Computed values

wurtzite ZnO in P6$_3$mc, No. 186, $\mathrm{In_{Zn}}$-$\mathrm{Ag_{Zn}}$, charge +1, spin 1/2, about C1 symmetry, nucleus: Zn with 4 O at 1.96 to 1.99 Å, 3.06 Å from the atom with the most spin | DD-PBE0 on HSE06 geometries | quadrupole coupling eQVzz/h of ⁶⁷Zn: 7.18 MHz | net spin on the atom (in its Voronoi cell): 0.004 electrons